formula	space group	system	theory	result	experimental value
monoclinic MoW₂S₆	Cm	sheet, 1 layer	SCAN	harmonic average of the effective mass of holes over crystal directions 0.528 m_0	-
Ti3NbCN3	R3m	Mo substituting for Ti (site 1 of 3), 1 in 12	DFT (PBEsol)	unit cell dimension a 3.025 angstrom; cell parameter along the c axis 29.65 angstrom; average bond length at the dopant site (6 nearest neighbors) 2.158 angstrom; relative variation of the volume per atom 0.364 %	-
(0001)-oriented C40 vanadium disilicide surface	-	4.2 Å film	DFT (PBEsol)	workfunction 4.40 eV	VSi2 (P6222): work function = 3.2 eV (298 K)
ThCr2Si2-type BaRu₂As₂	-	-	r2SCAN meta-GGA	mean density of states in a window of roughly ±0.2 eV centred on E_F 0.328 states/eV per atom	-
WGeSi	I4mm	(110) surface, 11.5 Å film	optB86b-vdW	mean density of states in a window of roughly ±0.2 eV centred on E_F 0.620 states/eV per atom	-
rhombohedral TiNiSi₄	R3̄m	-	PET-OMat-S (machine-learned potential)	bulk modulus K 121 GPa	-
trigonal PbGeCSi	P3m1	under -2.4% of biaxial strain in the (0001) plane	DFT (PBE)	theoretical energy separation between the highest filled and lowest empty states 0.000 eV	-
villiaumite (sodium fluoride)	-	(001) facet, 9.3 Å film	revPBE+D3(BJ)	EA 1.02 eV	-
hexagonal Cs₆O₂ICl	P6̄m2	-	SCAN	theoretical band gap 2.00 eV	-
(101̄0)-oriented ε-tantalum mononitride surface	P6̄2m	16.5 Å film	DFT (PBEsol)	surface energy per unit area 2.98 J/m2	-
PdSe2	Pa-3	(001) surface, 9.4 Å film	DFT (PBE)	mean density of states in a window of roughly ±0.2 eV centred on E_F 0.417 states/eV per atom	-
tetragonal Cu₃HfSb₂	P4mm	-	DFT (PBE)	unit cell dimension a 4.139 angstrom; cell parameter along the c axis 6.484 angstrom; calculated density 9.158 g/cm3; mean nearest-neighbour (NN) spacing 2.660 angstrom; average distance between Hf and its 9 nearest neighbours 2.876 angstrom	-